Relaxed structures from a DFT study of these cases:
- an O vacancy with added N near the interface of amorphous La2O3 on amorphous SiO2
- an O vacancy near the interface of amorphous La2O3 on amorphous SiO2

They can include metastable forms and reference structures, such as a clean host or a free molecule. Learned potentials proposed many of the starting structures, and made any amorphous part.

A periodic cell (La36NO123Si35, charge -1), relaxed in r2SCAN:
195
Lattice="11 0 0 0 11 0 0 0 26.0342" pbc="T T T"
Si 1.358 3.889 0.051
La 4.887 10.432 0.077
O 5.716 8.079 0.24
O 0.943 8.187 0.34
La 1.325 0.865 0.467
O 7.398 10.826 0.552
O 9.965 0.417 0.798
La 8.702 2.981 0.755
O 2.721 3.337 0.816
O 0.107 3.291 0.886
La 10.318 6.431 0.912
O 2.998 10.449 1.085
La 2.809 6.99 1.381
O 6.122 3.234 1.505
O 8.768 4.965 2.162
La 7.251 8.944 2.423
O 5.373 10.521 2.417
O 0.898 6.066 2.582
O 9.524 8.264 2.551
O 8.616 2.028 2.815
La 6.456 5.272 2.793
O 1.287 0.931 2.9
O 4.091 5.673 2.892
La 10.052 0.024 3.289
La 2.7 3.759 3.332
La 6.375 1.475 3.431
O 2.722 8.266 3.374
La 3.11 10.615 3.494
O 4.088 2.146 4.021
O 6.396 7.448 3.973
La 9.637 3.878 4.202
La 0.214 7.561 4.222
O 7.887 10.272 4.277
O 6.985 3.996 4.543
O 0.984 3.586 4.891
La 4.01 7.105 4.939
O 0.347 9.825 4.902
O 10.071 1.618 5.035
O 3.566 4.858 5.562
O 10.034 5.767 5.591
O 6.288 1.365 5.77
La 1.168 1.458 5.888
La 7.394 8.549 6.023
O 2.985 10.701 5.963
O 1.827 7.328 6.083
La 5.329 3.453 6.185
La 8.455 1.019 6.523
O 5.23 8.207 6.747
La 1.424 5.084 6.767
La 1.35 9.395 7.102
O 8.738 3.11 7.563
O 7.366 10.28 7.61
La 4.872 10.575 7.639
O 10.593 0.102 7.679
La 8.795 5.599 7.736
O 8.855 7.913 7.706
O 1.43 2.775 7.783
O 6.278 4.956 7.979
O 4.979 2.051 8.276
O 10.903 5.248 8.587
O 2.818 10.031 8.67
O 2.883 5.403 8.802
La 4.822 6.8 9.018
La 9.289 9.759 9.135
La 10.512 2.872 9.314
La 6.981 2.992 9.258
La 3.134 2.988 9.412
O 5.229 9.062 9.662
O 8.751 1.386 10.034
O 8.604 4.536 10.097
La 1.14 6.152 10.419
O 10.955 8.417 10.408
O 1.13 3.74 10.776
O 2.612 1.303 10.943
La 3.093 9.952 10.921
O 6.094 6.474 11.052
O 3.187 7.331 11.054
O 8.542 9.834 11.392
O 6.54 2.683 11.572
O 4.106 3.892 11.567
La 6.423 8.83 11.617
La 7.97 5.315 12.104
La 8.309 1.088 12.233
N 5.138 10.644 12.224
Si 5.341 3.298 12.46
La 1.992 2.627 12.632
O 10.686 6.28 12.637
La 10.287 8.753 12.603
La 4.203 6.179 12.757
O 10.962 1.49 12.912
O 1.587 9.669 12.978
O 8.791 3.347 13.236
O 5.927 4.559 13.282
O 1.959 5.083 13.262
O 8.202 7.588 13.344
O 4.636 2.159 13.409
Si 4.844 0.509 13.586
Si 0.566 5.65 13.842
O 5.691 7.694 13.862
O 9.494 10.7 13.985
O 3.395 0.192 14.325
Si 10.594 0.812 14.344
Si 2.094 10.224 14.396
Si 7.136 7.753 14.564
O 6.118 0.453 14.673
Si 9.439 3.491 14.693
O 10.724 4.51 14.657
O 0.929 6.858 14.936
O 0.921 0.159 15.072
O 9.966 2.05 15.258
O 2.503 8.939 15.326
O 3.523 6.408 15.426
O 7.338 9.168 15.351
O 8.281 4.099 15.685
O 7.432 6.609 15.695
Si 2.22 7.414 15.734
Si 6.7 10.544 15.874
O 5.65 4.789 16.205
Si 7.253 5.156 16.35
Si 4.239 5.457 16.587
O 7.824 0.359 16.723
O 3.113 4.342 16.948
O 5.454 10.227 16.873
O 2.085 7.398 17.355
O 0.987 2.897 17.721
O 4.472 6.441 17.857
Si 8.302 1.152 18.032
O 7.623 5.177 17.95
O 9.913 1.335 18.113
O 7.587 2.6 18.155
Si 2.392 3.558 18.162
Si 3.329 7.463 18.405
Si 5.204 9.899 18.421
O 3.425 2.404 18.615
O 3.927 8.936 18.561
Si 10.771 2.556 18.742
O 9.779 3.835 18.903
Si 8.156 3.95 18.859
O 6.55 9.194 19.037
O 4.864 0.262 19.236
O 7.885 0.392 19.392
O 1.968 4.548 19.385
Si 3.786 1.328 19.763
O 2.846 6.959 19.838
Si 7.614 9.944 20.009
O 2.452 0.547 20.244
O 0.389 2.179 20.205
O 9.053 9.224 20.239
O 7.627 4.06 20.385
Si 2.513 5.546 20.532
O 4.413 2.184 20.993
Si 1.125 1.012 21.066
O 3.859 4.843 21.081
O 0.323 8.204 21.214
O 0.071 10.802 21.158
Si 10.264 9.42 21.323
O 6.822 10.133 21.398
O 1.492 5.932 21.741
Si 4.406 3.548 21.859
Si 7.465 3.811 21.966
O 2.855 8.1 22.245
Si 1.334 7.482 22.261
O 8.019 2.35 22.444
O 5.891 3.871 22.362
O 1.655 1.542 22.502
O 8.177 4.99 22.788
O 9.549 9.431 22.762
Si 6.298 10.092 22.892
O 4.746 9.69 23.091
O 3.503 3.339 23.188
Si 3.868 8.367 23.457
O 6.376 0.557 23.569
O 7.167 9.028 23.74
Si 2.463 2.186 23.761
O 4.905 7.184 23.799
O 0.822 7.759 23.764
Si 7.569 1.648 23.851
Si 8.751 8.703 23.938
O 8.994 7.128 23.978
Si 8.327 5.665 24.252
O 8.805 0.836 24.537
O 1.356 2.973 24.666
O 0.961 10.331 24.733
O 3.378 1.321 24.772
O 3.043 8.661 24.835
O 7.01 2.724 24.881
O 6.878 5.943 24.963
Si 1.335 8.819 24.958
O 9.236 4.892 25.286
Si 5.532 6.81 25.281
O 9.176 9.296 25.378
La 4.874 3.468 25.708
O 1.376 5.464 25.9
Si 8.835 10.829 25.864
O 4.553 5.751 25.997

A periodic cell (La36NO123Si35, net moment 1 μB), relaxed in r2SCAN:
195
Lattice="11 0 0 0 11 0 0 0 26.0342" pbc="T T T"
Si 1.356 3.886 0.063
La 4.897 10.428 0.059
O 5.724 8.076 0.255
O 0.932 8.185 0.342
La 1.331 0.855 0.461
O 7.402 10.828 0.565
O 9.966 0.426 0.796
La 8.702 2.975 0.75
O 2.724 3.34 0.824
O 0.107 3.291 0.905
La 10.316 6.427 0.9
O 3.01 10.439 1.078
La 2.801 7.001 1.375
O 6.109 3.24 1.518
O 8.763 4.97 2.165
La 7.251 8.953 2.441
O 5.382 10.527 2.425
O 0.888 6.062 2.591
O 9.531 8.29 2.579
O 8.607 2.021 2.823
La 6.455 5.275 2.796
O 1.288 0.909 2.916
O 4.094 5.701 2.909
La 10.051 0.018 3.276
La 2.709 3.789 3.316
La 6.362 1.493 3.418
O 2.691 8.269 3.382
La 3.129 10.601 3.473
O 6.401 7.461 4.006
O 4.084 2.187 4.06
La 9.654 3.883 4.181
La 0.212 7.558 4.22
O 7.897 10.271 4.323
O 6.981 3.979 4.545
O 1.004 3.598 4.888
La 4.013 7.132 4.942
O 0.322 9.833 4.946
O 10.093 1.631 5.024
O 3.585 4.899 5.585
O 10.037 5.76 5.605
O 6.25 1.336 5.78
La 1.194 1.46 5.834
O 3.026 10.636 5.933
La 7.407 8.535 6.048
O 1.831 7.337 6.119
La 5.32 3.444 6.17
La 8.437 1.004 6.462
La 1.455 5.076 6.767
O 5.248 8.174 6.813
La 1.342 9.418 7.07
O 8.728 3.089 7.562
O 7.387 10.283 7.637
La 4.868 10.595 7.622
O 10.586 0.196 7.708
La 8.822 5.595 7.735
O 8.891 7.917 7.746
O 1.486 2.749 7.758
O 6.286 4.963 8
O 5.004 2.042 8.285
O 10.928 5.213 8.598
O 2.754 10.225 8.657
O 2.915 5.337 8.839
La 4.836 6.737 8.971
La 9.331 9.8 9.123
La 10.525 2.79 9.216
La 6.998 2.99 9.255
La 3.148 2.884 9.429
O 5.118 9.098 9.71
O 8.78 1.362 10.049
O 8.607 4.533 10.095
La 1.173 6.053 10.43
O 0.154 8.541 10.446
O 1.147 3.615 10.749
La 2.901 9.82 10.837
O 6.137 6.522 11.021
O 2.794 1.217 11.096
O 3.181 7.291 11.055
O 8.532 9.787 11.364
La 6.409 8.799 11.545
O 6.519 2.624 11.582
O 4.113 3.896 11.574
La 8.029 5.322 12.098
La 8.349 1.088 12.228
N 5.186 10.771 12.274
Si 5.357 3.316 12.455
O 10.649 6.268 12.622
La 10.303 8.754 12.6
La 1.979 2.615 12.652
La 4.208 6.178 12.763
O 10.969 1.458 12.925
O 1.593 9.674 13.012
O 8.806 3.337 13.221
O 5.962 4.585 13.246
O 1.938 5.102 13.187
O 8.179 7.597 13.317
O 4.64 2.226 13.479
Si 4.818 0.611 13.702
Si 0.556 5.649 13.818
O 5.667 7.806 13.801
O 9.499 10.677 13.988
O 3.39 0.207 14.378
Si 10.591 0.793 14.363
Si 2.089 10.219 14.433
Si 7.111 7.773 14.533
O 10.745 4.489 14.634
O 6.118 0.41 14.685
Si 9.443 3.485 14.685
O 0.938 6.859 14.901
O 0.916 0.151 15.105
O 9.954 2.04 15.254
O 2.52 8.929 15.339
O 3.524 6.386 15.407
O 7.349 9.156 15.363
O 7.35 6.594 15.638
O 8.282 4.115 15.654
Si 2.223 7.397 15.727
Si 6.71 10.518 15.912
O 5.631 4.75 16.191
Si 7.229 5.147 16.327
Si 4.226 5.429 16.583
O 7.824 0.358 16.735
O 3.09 4.324 16.933
O 5.449 10.216 16.884
O 2.08 7.367 17.343
O 0.975 2.882 17.725
O 4.463 6.417 17.846
O 7.612 5.179 17.922
Si 8.29 1.155 18.052
O 9.899 1.334 18.131
O 7.576 2.605 18.15
Si 2.378 3.546 18.163
Si 3.322 7.441 18.401
Si 5.19 9.886 18.436
O 3.918 8.915 18.546
O 3.421 2.4 18.615
Si 10.758 2.559 18.753
Si 8.145 3.96 18.85
O 9.768 3.843 18.89
O 6.54 9.188 19.044
O 4.839 0.247 19.242
O 7.855 0.395 19.403
O 1.956 4.545 19.377
Si 3.769 1.324 19.769
O 2.839 6.948 19.835
Si 7.602 9.941 20.02
O 2.428 0.553 20.245
O 0.371 2.192 20.219
O 9.046 9.231 20.242
O 7.62 4.072 20.377
Si 2.498 5.538 20.531
O 4.401 2.176 20.998
Si 1.107 1.02 21.076
O 3.84 4.832 21.082
O 0.325 8.215 21.215
O 0.051 10.813 21.173
Si 10.257 9.423 21.329
O 6.806 10.118 21.407
O 1.476 5.931 21.737
Si 4.397 3.543 21.861
Si 7.457 3.816 21.96
Si 1.328 7.481 22.259
O 2.855 8.087 22.252
O 8.009 2.354 22.442
O 5.883 3.873 22.357
O 1.648 1.548 22.51
O 8.167 4.992 22.791
O 9.54 9.418 22.767
Si 6.291 10.087 22.903
O 4.739 9.686 23.118
O 3.503 3.337 23.198
Si 3.864 8.355 23.467
O 6.371 0.556 23.574
Si 7.564 1.65 23.849
Si 2.459 2.186 23.767
O 4.907 7.178 23.814
O 0.814 7.756 23.764
O 7.161 9.03 23.757
Si 8.745 8.699 23.95
O 8.982 7.123 24.007
Si 8.318 5.656 24.259
O 8.799 0.839 24.54
O 1.353 2.97 24.68
O 0.964 10.328 24.738
O 3.373 1.32 24.78
O 3.036 8.643 24.845
O 7.007 2.721 24.886
O 6.869 5.922 24.98
Si 1.329 8.812 24.957
O 9.232 4.879 25.289
Si 5.533 6.806 25.296
O 9.177 9.298 25.385
La 4.875 3.476 25.696
O 1.37 5.463 25.913
Si 8.834 10.832 25.865
O 4.548 5.755 26.018

A periodic cell (La36NO123Si35, net moment 1 μB), relaxed in r2SCAN:
195
Lattice="11 0 0 0 11 0 0 0 26.0342" pbc="T T T"
Si 1.344 3.893 0.081
La 4.892 10.441 0.052
O 5.715 8.088 0.266
O 0.906 8.2 0.335
La 1.316 0.849 0.464
O 7.385 10.839 0.563
O 9.947 0.443 0.804
La 8.692 2.99 0.769
O 2.713 3.347 0.841
O 0.095 3.285 0.915
La 10.303 6.45 0.928
O 3.003 10.424 1.071
La 2.78 7.047 1.384
O 6.062 3.27 1.54
O 8.75 4.99 2.179
O 5.372 10.558 2.425
La 7.236 8.996 2.472
O 0.86 6.096 2.618
O 9.537 8.352 2.634
O 8.567 2.025 2.837
La 6.429 5.325 2.793
O 1.239 0.857 2.907
O 4.082 5.769 2.911
La 10.024 0.023 3.277
La 2.716 3.855 3.319
La 6.314 1.552 3.425
O 2.63 8.295 3.396
La 3.136 10.618 3.461
O 6.385 7.494 4.014
O 3.967 2.153 4.083
La 9.64 3.924 4.196
La 0.216 7.591 4.272
O 7.884 10.287 4.361
O 6.917 3.994 4.521
O 0.999 3.636 4.861
O 10.099 1.67 5.004
La 3.996 7.216 4.971
O 0.294 9.879 5.064
O 3.596 4.961 5.567
O 10.002 5.8 5.605
O 6.215 1.378 5.772
La 1.202 1.488 5.752
O 3.139 10.418 5.901
La 7.439 8.492 6.074
La 5.312 3.503 6.211
O 1.823 7.395 6.206
La 8.406 1.016 6.408
La 1.497 5.066 6.792
O 5.291 8.133 6.842
La 1.39 9.517 7.099
O 8.717 3.092 7.539
O 7.395 10.285 7.601
La 4.912 10.596 7.596
O 10.579 0.356 7.73
O 1.504 2.722 7.662
La 8.855 5.604 7.787
O 8.911 7.928 7.809
O 6.32 4.985 7.955
O 5.062 2.047 8.279
O 10.961 5.116 8.611
O 2.754 10.812 8.652
O 2.941 5.239 8.789
La 4.809 6.653 8.95
La 10.518 2.659 9.106
La 9.358 9.877 9.106
La 6.997 3.019 9.266
La 3.082 2.406 9.406
O 4.95 9.108 9.686
O 8.722 1.343 10.03
O 8.585 4.581 10.093
O 0.326 8.936 10.349
La 1.308 5.735 10.44
O 1.191 3.388 10.698
La 2.679 9.747 10.717
O 6.092 6.486 10.997
O 3.138 7.202 10.996
O 2.859 1.038 11.293
O 8.538 9.738 11.314
O 4.054 3.832 11.546
La 6.395 8.777 11.452
O 6.522 2.69 11.576
La 8 5.301 12.105
La 8.273 1.049 12.22
N 5.684 10.931 12.333
Si 5.317 3.324 12.436
La 10.323 8.766 12.535
O 10.654 6.283 12.574
La 2.007 2.543 12.702
La 4.196 6.186 12.743
O 10.945 1.451 12.844
O 1.623 9.57 12.988
O 1.906 5.064 13.115
O 8.768 3.305 13.213
O 5.899 4.604 13.235
O 8.181 7.606 13.274
O 4.652 2.232 13.499
Si 4.958 0.633 13.695
O 5.669 7.816 13.743
Si 0.543 5.643 13.771
O 9.589 10.613 13.977
O 3.539 0.046 14.231
Si 10.639 0.786 14.292
Si 2.164 10.181 14.363
Si 7.11 7.78 14.486
O 10.724 4.487 14.584
Si 9.44 3.459 14.658
O 6.165 0.5 14.798
O 0.957 6.829 14.868
O 1.054 0.239 14.966
O 9.989 2.016 15.206
O 2.509 8.922 15.346
O 7.334 9.159 15.332
O 3.53 6.373 15.393
O 8.293 4.097 15.646
O 7.35 6.581 15.582
Si 2.224 7.382 15.712
Si 6.736 10.512 15.95
O 5.641 4.745 16.183
Si 7.241 5.144 16.302
Si 4.235 5.42 16.572
O 7.873 0.296 16.794
O 3.101 4.311 16.925
O 5.468 10.195 16.907
O 2.08 7.347 17.329
O 0.981 2.877 17.727
O 4.465 6.409 17.836
O 7.624 5.178 17.9
Si 8.307 1.146 18.087
O 9.915 1.331 18.162
O 7.592 2.599 18.151
Si 2.386 3.543 18.16
Si 3.321 7.432 18.389
O 3.915 8.906 18.544
Si 5.189 9.876 18.455
O 3.423 2.397 18.622
Si 10.768 2.568 18.765
Si 8.152 3.965 18.841
O 9.777 3.852 18.886
O 6.54 9.19 19.074
O 4.829 0.237 19.258
O 7.855 0.412 19.447
O 1.957 4.549 19.365
Si 3.764 1.321 19.78
O 2.839 6.947 19.827
Si 7.598 9.95 20.045
O 0.38 2.215 20.234
O 2.42 0.556 20.258
O 9.042 9.239 20.258
O 7.631 4.085 20.373
Si 2.49 5.54 20.525
O 4.395 2.175 21.008
Si 1.103 1.033 21.09
O 3.827 4.83 21.084
O 0.328 8.236 21.214
O 0.037 10.834 21.189
Si 10.254 9.437 21.342
O 6.8 10.126 21.43
O 1.466 5.939 21.725
Si 4.392 3.546 21.863
Si 7.456 3.83 21.957
O 5.879 3.888 22.345
Si 1.326 7.489 22.253
O 2.856 8.088 22.252
O 1.645 1.559 22.524
O 7.999 2.369 22.45
O 8.159 5.002 22.802
O 9.536 9.42 22.779
Si 6.28 10.103 22.922
O 4.728 9.698 23.136
O 3.507 3.343 23.208
Si 3.857 8.36 23.473
O 6.354 0.576 23.587
Si 2.455 2.199 23.779
O 4.905 7.19 23.822
O 0.806 7.758 23.757
O 7.153 9.051 23.781
Si 7.552 1.668 23.859
O 8.963 7.133 24.024
Si 8.735 8.71 23.964
Si 8.305 5.663 24.274
O 8.787 0.852 24.544
O 1.352 2.99 24.69
O 0.955 10.335 24.728
O 3.364 1.331 24.795
O 3.02 8.642 24.846
O 6.997 2.736 24.902
Si 1.314 8.818 24.948
O 6.852 5.923 24.995
O 9.221 4.893 25.308
Si 5.521 6.818 25.308
O 9.173 9.312 25.397
La 4.857 3.498 25.7
O 1.352 5.472 25.949
Si 8.819 10.845 25.869
O 4.525 5.775 26.028

A periodic cell (La36NO123Si35, charge +1), relaxed in r2SCAN:
195
Lattice="11 0 0 0 11 0 0 0 26.0342" pbc="T T T"
La 4.929 10.462 0.01
Si 1.354 3.887 0.08
O 5.698 8.113 0.25
O 0.914 8.21 0.294
La 1.343 0.83 0.441
O 7.399 10.848 0.553
O 9.958 0.449 0.81
La 8.725 2.99 0.785
O 2.732 3.345 0.829
O 0.113 3.278 0.93
La 10.332 6.456 0.914
O 3.043 10.376 1.059
La 2.802 7.137 1.353
O 6.008 3.334 1.562
O 8.803 4.98 2.202
O 5.405 10.624 2.433
La 7.277 9.062 2.496
O 0.92 6.135 2.604
O 9.565 8.36 2.639
La 6.47 5.403 2.762
O 1.277 0.818 2.887
O 8.556 2.026 2.892
O 4.129 5.868 2.91
La 10.08 0.039 3.283
La 2.769 3.995 3.263
La 6.294 1.661 3.407
O 2.64 8.325 3.41
La 3.195 10.588 3.426
O 6.413 7.554 4.026
O 3.779 2.179 4.222
La 9.684 3.945 4.216
La 0.251 7.596 4.273
O 7.968 10.249 4.431
O 6.841 4.066 4.494
O 1.061 3.769 4.811
O 10.245 1.705 5.015
La 4.034 7.269 4.99
O 0.344 9.887 5.056
La 1.47 1.591 5.521
O 3.65 5.045 5.594
O 9.991 5.815 5.64
O 6.314 1.476 5.715
O 3.206 10.412 5.957
La 7.512 8.438 6.078
La 5.337 3.538 6.243
O 1.823 7.426 6.241
La 8.468 0.967 6.333
La 1.581 5.098 6.814
O 5.36 8.107 6.885
La 1.379 9.596 7.088
O 1.739 2.66 7.576
O 8.795 3.03 7.575
O 7.416 10.283 7.592
La 4.957 10.491 7.654
O 10.572 0.258 7.804
La 8.926 5.566 7.849
O 8.91 7.885 7.887
O 6.385 4.952 7.996
O 5.166 1.993 8.306
O 0.045 4.969 8.665
O 3.007 5.253 8.837
O 2.781 10.856 8.821
La 10.682 2.465 8.928
La 4.92 6.649 8.994
La 9.28 9.837 9.177
La 7.107 2.971 9.295
La 3.211 2.224 9.392
O 4.943 9.03 9.685
O 8.902 1.369 10.069
O 8.493 4.671 10.142
La 1.403 5.535 10.483
O 0.224 8.974 10.492
O 1.351 3.087 10.724
La 2.631 9.558 10.804
O 6.083 6.666 11.135
O 3.098 7.153 11.118
O 8.385 9.827 11.397
O 3.446 0.741 11.59
O 6.516 2.435 11.612
O 4.106 3.732 11.574
La 6.21 8.973 11.615
La 8.053 5.426 12.148
N 4.572 10.877 12.133
La 8.513 1.173 12.246
Si 5.384 3.214 12.452
O 10.649 6.253 12.59
La 10.268 8.787 12.613
La 2.122 2.562 12.81
La 4.286 6.147 12.799
O 0.137 1.455 13.07
O 1.884 4.976 13.13
O 1.554 9.686 13.078
O 8.867 3.387 13.227
O 6 4.528 13.164
O 8.182 7.657 13.345
O 4.693 2.216 13.599
Si 4.675 0.571 13.692
Si 0.544 5.631 13.791
O 5.664 7.845 13.847
O 9.52 10.706 13.977
O 6.052 0.122 14.46
O 3.271 0.31 14.492
Si 10.623 0.775 14.462
Si 2.054 10.201 14.511
Si 7.118 7.787 14.566
Si 9.458 3.502 14.715
O 10.742 4.528 14.689
O 0.999 6.858 14.812
O 0.848 0.029 15.26
O 9.956 2.049 15.28
O 2.594 8.898 15.334
O 3.54 6.331 15.378
O 7.387 9.118 15.469
O 7.347 6.548 15.6
O 8.273 4.085 15.676
Si 2.257 7.366 15.695
Si 6.674 10.499 15.856
O 5.628 4.712 16.174
Si 7.22 5.126 16.336
O 7.731 0.495 16.58
Si 4.223 5.384 16.579
O 3.079 4.286 16.916
O 5.434 10.267 16.867
O 2.074 7.31 17.302
O 0.938 2.881 17.701
O 4.458 6.388 17.827
O 7.588 5.192 17.929
Si 8.226 1.186 17.962
O 9.837 1.354 18.064
O 7.518 2.629 18.163
Si 2.347 3.528 18.153
Si 3.312 7.418 18.366
Si 5.155 9.883 18.412
O 3.885 8.904 18.461
O 3.376 2.377 18.616
Si 10.714 2.552 18.722
O 9.734 3.841 18.883
Si 8.113 3.971 18.865
O 6.477 9.154 19.049
O 4.792 0.225 19.241
O 7.796 0.341 19.257
O 1.935 4.544 19.355
Si 3.733 1.309 19.775
O 2.837 6.942 19.806
Si 7.569 9.932 19.975
O 0.329 2.171 20.181
O 9.017 9.238 20.215
O 2.396 0.543 20.265
O 7.602 4.096 20.397
Si 2.485 5.534 20.506
O 4.381 2.167 20.995
Si 1.065 1.023 21.072
O 3.822 4.822 21.061
O 0.315 8.226 21.169
O 0.007 10.82 21.179
Si 10.229 9.418 21.303
O 6.822 10.189 21.381
O 1.466 5.941 21.708
Si 4.373 3.538 21.851
Si 7.431 3.839 21.979
Si 1.321 7.496 22.214
O 2.851 8.099 22.212
O 5.852 3.872 22.37
O 1.597 1.577 22.502
O 7.992 2.385 22.469
O 9.526 9.379 22.747
O 8.125 5.014 22.826
Si 6.291 10.118 22.872
O 4.737 9.709 23.071
O 3.474 3.343 23.19
Si 3.86 8.38 23.424
O 6.367 0.572 23.587
O 0.802 7.773 23.719
O 7.149 9.054 23.736
Si 2.429 2.194 23.757
O 4.909 7.213 23.797
Si 7.555 1.671 23.871
Si 8.726 8.708 23.95
O 8.944 7.131 24.071
Si 8.279 5.663 24.3
O 8.806 0.87 24.544
O 1.34 2.979 24.695
O 0.945 10.349 24.708
O 3.346 1.319 24.766
O 3.02 8.671 24.796
O 6.995 2.719 24.938
Si 1.314 8.83 24.903
O 6.82 5.914 25.018
O 9.194 4.888 25.334
Si 5.498 6.842 25.291
O 9.175 9.328 25.373
La 4.859 3.543 25.66
Si 8.836 10.855 25.859
O 1.357 5.467 25.953
O 4.482 5.812 26.005

A periodic cell (La36NO123Si35, charge +2, net moment 1 μB), relaxed in r2SCAN:
195
Lattice="11 0 0 0 11 0 0 0 26.0342" pbc="T T T"
La 4.917 10.434 0.024
Si 1.447 3.856 0.098
O 4.674 5.752 0.104
O 5.796 8.095 0.28
O 0.969 8.134 0.381
La 1.392 0.818 0.502
O 7.454 10.877 0.612
La 8.781 2.959 0.675
O 10.026 0.434 0.803
La 10.445 6.299 0.814
O 2.789 3.287 0.882
O 0.16 3.387 0.966
O 3.058 10.415 1.141
La 2.884 7.022 1.39
O 6.121 3.215 1.506
O 8.799 5.012 2.118
La 7.281 8.941 2.382
O 5.43 10.524 2.405
O 0.999 6.001 2.596
La 6.492 5.254 2.742
O 9.569 8.459 2.691
O 8.697 2.045 2.759
O 1.374 0.87 3.041
O 4.131 5.674 2.961
La 6.482 1.49 3.253
La 2.734 3.818 3.347
La 10.074 10.979 3.279
O 2.781 8.285 3.417
La 3.24 10.586 3.509
O 6.462 7.441 3.968
La 9.698 3.909 4.109
O 4.196 2.131 4.21
La 0.226 7.54 4.178
O 7.903 10.398 4.306
O 7.027 3.874 4.505
O 1.017 3.613 4.84
O 10.039 1.653 5.024
La 4.085 7.121 4.954
O 0.271 9.773 5.066
O 5.899 1.172 5.599
O 3.599 4.877 5.601
O 10.043 5.785 5.59
La 1.153 1.425 5.816
La 7.518 8.59 5.973
O 1.843 7.337 6.071
O 2.906 10.688 6.144
La 5.369 3.533 6.182
La 8.357 1.118 6.387
La 1.413 5.089 6.733
O 5.371 8.265 6.723
La 1.31 9.296 7.099
O 7.378 10.395 7.549
O 8.611 3.129 7.567
La 4.898 10.589 7.551
O 10.531 0.392 7.709
O 1.515 2.78 7.689
La 8.791 5.671 7.761
O 8.959 8.015 7.754
O 6.196 5.02 7.994
O 5.082 2.057 8.217
O 10.884 5.213 8.564
O 3.095 9.13 8.617
O 2.863 5.385 8.831
La 4.688 6.864 8.979
La 10.544 2.738 9.099
La 9.297 9.941 9.146
La 3.179 2.947 9.322
La 6.976 3.07 9.321
O 5.028 9.294 9.706
O 8.827 1.413 10.058
O 8.5 4.675 10.115
La 1.155 5.984 10.446
O 0.214 8.89 10.487
O 2.543 1.151 10.738
O 1.124 3.633 10.663
La 2.615 9.765 10.921
O 6.03 6.652 11.042
O 3.11 7.272 11.127
O 8.446 9.837 11.372
O 4.108 3.795 11.485
O 6.444 2.377 11.591
La 6.334 8.862 11.655
La 8 5.413 12.148
La 8.456 1.173 12.261
Si 5.317 3.191 12.407
La 1.952 2.559 12.508
N 4.682 10.51 12.452
O 10.617 6.313 12.613
La 10.247 8.821 12.652
La 4.189 6.129 12.788
O 10.998 1.463 13.025
O 5.946 4.479 13.145
O 1.878 5.059 13.106
O 1.527 9.749 13.132
O 8.81 3.403 13.199
O 8.123 7.667 13.319
O 4.512 2.131 13.4
Si 4.665 0.543 13.808
Si 0.533 5.652 13.793
O 5.632 7.773 13.828
O 9.47 10.704 14.004
Si 10.561 0.803 14.459
O 3.292 0.254 14.63
O 10.719 4.516 14.633
Si 7.074 7.798 14.572
Si 2.016 10.232 14.589
O 6.047 0.428 14.685
Si 9.417 3.525 14.689
O 0.944 6.847 14.87
O 0.808 0.113 15.264
O 9.879 2.069 15.27
O 3.498 6.359 15.408
O 2.478 8.908 15.412
O 7.299 9.197 15.358
O 8.246 4.147 15.635
O 7.356 6.617 15.652
Si 2.199 7.363 15.757
Si 6.668 10.559 15.928
O 5.621 4.771 16.16
Si 7.211 5.168 16.346
Si 4.21 5.415 16.596
O 7.804 0.392 16.719
O 3.092 4.299 16.949
O 5.429 10.242 16.913
O 2.058 7.301 17.37
O 0.96 2.888 17.75
O 7.592 5.178 17.933
O 4.458 6.405 17.851
Si 8.276 1.157 18.059
O 9.884 1.342 18.142
O 7.556 2.604 18.169
Si 2.376 3.529 18.184
Si 3.312 7.419 18.418
O 3.896 8.901 18.533
Si 5.171 9.872 18.459
O 3.413 2.377 18.632
Si 10.743 2.563 18.777
O 9.745 3.844 18.919
Si 8.123 3.958 18.867
O 6.522 9.163 19.06
O 4.827 0.221 19.288
O 7.846 0.363 19.392
O 1.976 4.532 19.404
Si 3.76 1.309 19.793
O 2.855 6.937 19.865
Si 7.595 9.915 20.024
O 0.36 2.196 20.243
O 2.418 0.547 20.276
O 9.039 9.209 20.274
O 7.578 4.073 20.389
Si 2.504 5.527 20.558
O 4.394 2.166 21.023
Si 1.094 1.018 21.091
O 3.839 4.827 21.138
O 0.033 10.816 21.183
O 0.346 8.222 21.253
Si 10.261 9.418 21.344
O 6.804 10.102 21.42
O 1.478 5.923 21.762
Si 4.395 3.525 21.889
Si 7.445 3.813 21.969
Si 1.345 7.471 22.285
O 2.884 8.056 22.302
O 5.878 3.849 22.412
O 1.634 1.525 22.543
O 8.016 2.355 22.451
O 8.161 5.003 22.785
O 9.57 9.422 22.8
Si 6.32 10.051 22.92
O 3.511 3.3 23.241
O 4.773 9.647 23.19
Si 3.895 8.31 23.512
O 6.413 0.515 23.612
Si 7.588 1.636 23.849
Si 2.472 2.135 23.787
O 0.839 7.741 23.802
O 7.191 8.984 23.768
O 4.931 7.129 23.88
O 9.048 7.115 24.049
Si 8.779 8.69 23.972
Si 8.366 5.649 24.245
O 8.839 0.863 24.567
O 3.396 1.266 24.801
O 1.387 2.903 24.753
O 1.006 10.301 24.815
O 7.027 2.704 24.896
O 3.07 8.607 24.899
O 6.946 5.917 25.025
Si 1.363 8.777 24.994
O 9.309 4.838 25.232
Si 5.612 6.803 25.343
O 9.184 9.303 25.416
La 4.911 3.486 25.637
O 1.519 5.429 25.898
Si 8.878 10.844 25.881
